PBE gives a neutral As-on-Al antisite (site 2 of 2) in Al2BAs3 (P3m1) (24-atom cell) an average outward breathing displacement of the defect's nearest neighbours of 0.127 angstrom and a maximum displacement of a host atom from its unrelaxed position of 0.137 angstrom.
PBE gives SnTiZrSiO$_8$ (I-4m2) a total (electronic + ionic) dielectric constant of 54.
r²SCAN+rVV10 predicts that the (100) surface of tetragonal Fe2As (P4/nmm) (3.7 Å film) has a density of states within about 0.2 eV of the Fermi energy of 0.725 states/eV per atom, a spin polarization ratio near the Fermi energy of -5.65 % and a maximum atom-resolved spin moment of 2.841 μB.
LDA predicts that a (10-10) slab of molybdenum monocarbide (t ≈ 10 Å, outermost C atoms replaced with As) has a work function φ of 5.2 eV.
PBE predicts that a neutral S vacancy (site 5 of 5) in Zn$_5$HgS$_5$Te (P3m1) (relative to the pure elements, supercell of 36 atoms) (remark: doubtful) has a formation enthalpy of 1.6 eV.
PBEsol predicts that the manganese distannide(101) surface (I4/mcm) (film 4.1 angstroms in thickness) has a density of states within about 0.2 eV of the Fermi energy of 0.659 states/eV per atom, a spin polarization ratio near the Fermi energy of -13.36 % and a maximum atom-resolved spin moment of 2.774 μB.
r²SCAN+rVV10 gives the palladium monosilicide(001) surface (Pmmn) (film 20.0 angstroms in thickness) (remark: doubtful: it includes the strain energy of another functional's geometry) a γ$_{surf}$ of 1.4 J m⁻².
PBE gives a neutral Hf vacancy in ordered Hf$_{0.5}$Ti$_{0.5}$O$_2$ (P-42$_1$m) (24 atoms per supercell) a total magnetic moment per cell of 3.971 μB and a maximum atom-resolved spin moment of 0.736 μB.
PBEsol gives ZnCdMgO$_3$ (Cm) an enthalpy of formation of -1.7 eV per atom.
MEAM (force field) gives the B2 MnNi(110) surface (Pm-3m) (film 10.3 angstroms in thickness) a γ$_{surf}$ of 1.4 J m⁻².
r2SCAN gives the (11-20) surface of MgZr (R-3m) (7.6 Å film) a density of states within about 0.2 eV of the Fermi energy of 1.018 states/eV per atom.
PBE predicts that the LiAgCl$_2$(10-10) surface (R-3m) (film 5.4 angstroms in thickness) has an IP of 5.9 eV.
PBE predicts that the Sn$_4$CuAu$_3$(100) surface (C2/m) (film 16.1 angstroms in thickness) has a work function φ of 4.5 eV.
HSE06@PBE gives a (010) slab of Al$_2$InP$_3$ (thickness ≈ 12 Å, indexed as {110} in the underlying cubic cell, Sb substituted for the outermost P) an IP of 4.8 eV.
PBE gives the In$_5$PAs$_2$Sb$_2$(11-20) surface (R3m) (film 4.5 angstroms in thickness) an IP of 5.0 eV.
r²SCAN+rVV10 predicts that a neutral H interstitial in GeC2Si5 (Amm2) (32-atom cell, from the pure elements) (remark: doubtful: it includes the strain energy of another functional's geometry) has a formation enthalpy of 1.1 eV.
PBE predicts that HgZnK$_8$P$_2$As$_2$ (Pm) (remark: doubtful: it includes the strain energy of another functional's geometry) has an enthalpy of mixing ΔH$_{mix}$ from the R3m end members K$_4$HgPAs and K$_4$ZnPAs of 1.516 meV atom⁻¹.
r²SCAN+rVV10 gives a neutral Pt vacancy (next to 2 S and 4 Se) in TiPt3SSe7 (Pm) (24-atom cell) a density of states within about 0.4 eV of the Fermi energy of 0.319 states/eV per atom.
PBEsol gives a Nb dopant on a Mo site in Mo$_2$WC$_3$ (P-6m2) (12.5% Nb doping) a density of states within about 0.4 eV of the Fermi energy of 0.250 states/eV per atom.
PBE+D3(BJ) gives a P dopant on a S site in ordered MoS$_{0.5}$Se$_{1.5}$ (P3m1) (on 1 of 4 sublattice sites) a substitutional energy of 1.5 eV.
PBE gives a Mg dopant on an Al site (site 3 of 3) in Al$_5$GaN$_6$ (R3) (on 1 of 20 sublattice sites) a lattice parameter a of 5.463 angstrom, a unit-cell edge length c of 15.22 angstrom, an average of the 4 shortest interatomic distances from the doping site of 2.047 angstrom and a change in cell volume per atom of 1.003 %.
PET-OMAD-S (machine-learned potential) gives the (110) surface of AgCd (Pm-3m) (11.7 Å film) a γ$_{surf}$ of 0.9 J m⁻².
HSE06@PBE gives the Al$_2$B$_3$P$_5$(010) surface (Cm) (film 6.8 angstroms in thickness) a calculated bandgap energy of 1.5 eV.
PBE+D3(BJ) gives a free-standing 2D crystal of ordered In$_{0.5}$Ga$_{0.5}$Se (R3m) (2-layer stack) (remark: doubtful) an EA of 4.4 eV.
LDA gives a neutral N vacancy (next to 1 Al and 3 Ga) in Al$_2$GaN$_3$ (P3m1) (relative to the pure elements, supercell of 24 atoms) (remark: doubtful: it includes the strain energy of another functional's geometry) a formation enthalpy of 4.3 eV.
PBE predicts that a neutral Rh vacancy (site 2 of 2) in PtRh$_5$B$_6$ (R32) (relative to the pure elements, supercell of 24 atoms) (remark: doubtful: it includes the strain energy of another functional's geometry) has a formation enthalpy of 2.5 eV.
PET-MAD-S 1.6 (machine-learned potential) gives NbLuSe$_6$ (Pm) (remark: doubtful: it includes the strain energy of another functional's geometry) an enthalpy of formation of -1.0 eV per atom.
PBEsol predicts that the MoTiN$_2$(11-20) surface (P-6m2) (film 8.6 angstroms in thickness) has a γ$_{surf}$ of 2.4 J m⁻².
rev-vdW-DF2 gives ordered Zr$_{0.5}$Hf$_{0.5}$Cl$_3$ (P-31m) a cell volume per atom of 26 Å^3/atom.
vdW-DF-C09 gives a (001) slab of Hg$_2$Mg (≈14-Å-thick layer with the outermost Hg substituted by Pb, indices in the ordered crystal's lattice basis) a work function φ of 3.6 eV.
PET-OMat-S (machine-learned potential) predicts that chromium(III) tantalate (Cmmm) (remark: without LO-TO splitting) has a highest optical phonon frequency at Γ of 791 cm-1.
PBE+D3(BJ) predicts that a Bi dopant on a Se site (site 1 of 2) in Pt$_2$SSe$_2$Te (Pm) (25% Bi doping) has a density of states within about 0.4 eV of the Fermi energy of 0.261 states/eV per atom.